indium gallium zinc oxide in #10, Mg-for-Zn substitution complexed with a W-for-In substitution, Ga and Zn ordered in rows, charge +2, spin 1/2, on the In site with 6 O at a mean 2.19 Å, about C1 symmetry, nucleus: Zn with 4 O at 1.96 to 2.06 Å, 3.57 Å from the atom with the most spin
functional: DFT-HSE06
remark: sensitive to the k-mesh
⁶⁷Zn quadrupolar coupling constant CQ: 10.0 MHz
EFG asymmetry parameter η: 0.18
site spin magnetisation (Voronoi-cell integration): 0.002 electrons
site-projected net spin of s character (PAW sphere): 0.001 electrons
spin-up minus spin-down p occupation in the atom's PAW sphere: 0.001 electrons

wurtzite ZnO in P63mc, Li on Zn's site next to Li on Zn's site, charge -1, spin 1/2, about C1 symmetry, nucleus: Zn with 4 O at 1.93 to 1.99 Å, 3.55 Å from the atom with the most spin
functional: DFT-HSE06
⁶⁷Zn quadrupolar coupling constant CQ: -9.22 MHz
EFG asymmetry parameter η: 0.09
site spin magnetisation (Voronoi-cell integration): -0.001 electrons
spin-up minus spin-down p occupation in the atom's PAW sphere: -0.001 electrons

beta-gallium sesquioxide in #12, F-for-O substitution complexed with a Zn-for-Ga substitution, charge +1, spin 1/2, on the Ga site with 4 O at a mean 1.84 Å and the O site with 3 Ga at a mean 1.91 Å, about C1 symmetry, nucleus: Zn with 3 O at 1.86 to 1.96 Å and 1 F at 2.02 Å, part of the defect, 1.96 Å from the atom with the most spin
functional: PBEsol on HSE06 geometries
remark: the sign means little, as η is near 1
⁶⁷Zn quadrupolar coupling constant CQ: 31.1 MHz